Compound; Case; Functional; Remark; Result
elementary step CH₃NHCCH* → CH₃NCCH* + H* on the Al/Cu-terminated θ-CuAl₂(101) surface; -; harmonic transition-state theory on optB88-vdW//rev-vdW-DF2; "the same calculation in rev-vdW-DF2 missed its lab check on barriers; the surface itself rearranges"; "log10 of the forward rate constant in s⁻¹ (200 °C) -0.1; log10 of the forward rate constant in s⁻¹ (300 °C) 2.1; log10 of the forward rate constant in s⁻¹ (400 °C) 3.7; log10 of the backward rate constant in s⁻¹ (300 °C, per site at unit coverages) 3.2; log10 of the reaction probability per collision from the gas (300 °C) 0.0"
dissociation of adsorbed SiH₂Cl₂ into SiHCl₂* and H* on Si-terminated Mo₃Si(110) bearing 3.0 CO per nm²; surface cell area 1.35 nm²; harmonic transition-state theory on RPBE//rev-vdW-DF2; "an adsorbed state may be short-lived; it may split as it lands"; "log10 of the forward rate constant in s⁻¹ (200 °C) 11.1; log10 of the forward rate constant in s⁻¹ (300 °C) 11.5; log10 of the forward rate constant in s⁻¹ (400 °C) 11.8"
the reaction HfCpCl2* → HfCl2* + (Cp)* on Hf/N-terminated HfN(100); -; harmonic transition-state theory on RPBE//rev-vdW-DF2; "a much lower path may exist; DFT didn't follow the whole path"; "log10 of the forward rate constant in s⁻¹ (200 °C) -2.4; log10 of the forward rate constant in s⁻¹ (300 °C) 0.3; log10 of the forward rate constant in s⁻¹ (400 °C) 2.1; log10 of the backward rate constant in s⁻¹ (300 °C, per site at unit coverages) 4.1"
Si₂H₆* + Cl* → SiH₃SiH₂* + HCl* on NiSi(010) (axes b < a < c) with mixed Ni/Si termination; -; harmonic transition-state theory on optB88-vdW//rev-vdW-DF2; "the same calculation in rev-vdW-DF2 missed its lab check on barriers; an adsorbate has partly split; the barrier may be far too high, as the path may not begin at the reactant's lowest pose"; "log10 of the forward rate constant in s⁻¹ (200 °C, per site at unit coverages) 0.0; log10 of the forward rate constant in s⁻¹ (300 °C, per site at unit coverages) 2.3; log10 of the forward rate constant in s⁻¹ (400 °C, per site at unit coverages) 4.0"
the reaction cyclo[C(C(CH)(CH3))CHCHC(CH3)(O)CHCH]* → cyclo[C(C(CH)(CH3))CCHC(CH3)(O)CHCH]* + H* on Ru(10-11); -; harmonic transition-state theory on RPBE//rev-vdW-DF2; -; "log10 of the forward rate constant in s⁻¹ (200 °C) 10.2; log10 of the forward rate constant in s⁻¹ (300 °C) 10.7; log10 of the forward rate constant in s⁻¹ (400 °C) 11.1; log10 of the backward rate constant in s⁻¹ (300 °C, per site at unit coverages) 6.3"
reaction Ta(CH3O)N* + H* → TaN* + CH3OH* on N-terminated ε-TaN(10-11); -; harmonic transition-state theory on r2SCAN+rVV10//rev-vdW-DF2; "the same calculation in rev-vdW-DF2 missed its lab check on barriers; a much lower path may exist"; "log10 of the forward rate constant in s⁻¹ (200 °C, per site at unit coverages) -21.9; log10 of the forward rate constant in s⁻¹ (300 °C, per site at unit coverages) -15.9; log10 of the forward rate constant in s⁻¹ (400 °C, per site at unit coverages) -11.7; log10 of the backward rate constant in s⁻¹ (300 °C, per site at unit coverages) 3.2"
breakdown of NH₂NH already adsorbed on iridium (100) into NH₂* and NH*; -; harmonic transition-state theory on optB88-vdW//rev-vdW-DF2; the same calculation in rev-vdW-DF2 missed its lab check on barriers; "log10 of the forward rate constant in s⁻¹ (200 °C) 10.6; log10 of the forward rate constant in s⁻¹ (300 °C) 11.1; log10 of the forward rate constant in s⁻¹ (400 °C) 11.5; log10 of the backward rate constant in s⁻¹ (300 °C, per site at unit coverages) -3.3"
the reaction Co(EtCp)2* → Co(EtCp)* + (EtCp)* on Si-terminated CoSi2(111) precovered with 2.7 N(CH3)2 per nm²; 1.49 nm² cell; harmonic transition-state theory on rev-vdW-DF2; "this method missed its lab check on clean surfaces' barriers; may be too fast, as any rise to the separated fragments isn't counted"; "log10 of the forward rate constant in s⁻¹ (200 °C) -14.3; log10 of the forward rate constant in s⁻¹ (300 °C) -9.7; log10 of the forward rate constant in s⁻¹ (400 °C) -6.5; log10 of the reaction probability per collision from the gas (300 °C, if the layer doesn't block it) -17.2"